- monoclinic AcLa₂K₃Te₆ (C2/m, monoclinic): r²SCAN+rVV10 closest La–Te contact distance 3.25 angstrom, closest Ac–Te contact distance 3.32 angstrom, closest K–Te contact distance 3.49 angstrom
- orthorhombic GaRhCe (Pnma, orthorhombic): r2SCAN closest Rh–Ga contact distance 2.54 angstrom, closest Ce–Rh contact distance 2.91 angstrom
- monoclinic Zn₆CuPd (C2/m, monoclinic): r2SCAN closest Cu–Zn contact distance 2.46 angstrom, closest Pd–Zn contact distance 2.58 angstrom, nearest-neighbour spacing d(Zn–Zn) 2.60 angstrom
- hexagonal SnAlTi₄N₂ (P6̄m2, hexagonal): r2SCAN closest Ti–N contact distance 2.09 angstrom, closest Ti–Al contact distance 2.83 angstrom, closest Ti–Sn contact distance 2.91 angstrom
- monoclinic Mo₂LaO₇F (P2/c, monoclinic): r2SCAN closest Mo–O contact distance 1.70 angstrom, closest La–F contact distance 2.29 angstrom
- hexagonal U₃Rb₃Ge₂O₁₃ (P6̄2c, hexagonal): r²SCAN+U closest Ge–O contact distance 1.74 angstrom, closest U–O contact distance 2.12 angstrom, closest Rb–O contact distance 3.01 angstrom
- tetragonal InZn₂Sc (P4/mmm, tetragonal): r2SCAN closest Sc–Zn contact distance 2.95 angstrom, closest Zn–In contact distance 2.95 angstrom
- orthorhombic In₁₁Pt₆La₅ (Cmmm, orthorhombic): r2SCAN closest Pt–In contact distance 2.70 angstrom, closest La–Pt contact distance 2.96 angstrom, closest La–In contact distance 3.32 angstrom
- triclinic C₁₆H₁₅BrN₂OS₂ (P1̄, triclinic): r²SCAN+rVV10 closest H–N contact distance 1.03 angstrom, closest C–H contact distance 1.08 angstrom, closest C–N contact distance 1.29 angstrom, closest C–O contact distance 1.35 angstrom, nearest-neighbour spacing d(C–C) 1.38 angstrom, closest C–S contact distance 1.66 angstrom
- rhombohedral GaNi₈Zr₃ (R3m, rhombohedral): r2SCAN nearest-neighbour spacing d(Ni–Ni) 2.39 angstrom, closest Ni–Ga contact distance 2.66 angstrom, closest Zr–Ni contact distance 2.72 angstrom
- hexagonal BiGa₃ (P6₃/mmc, hexagonal): r2SCAN nearest-neighbour spacing d(Ga–Ga) 2.75 angstrom, closest Ga–Bi contact distance 3.05 angstrom
- orthorhombic Ru₄La₃Si₁₂ (Cmce, orthorhombic): r2SCAN closest Ru–Si contact distance 2.38 angstrom, closest La–Si contact distance 3.04 angstrom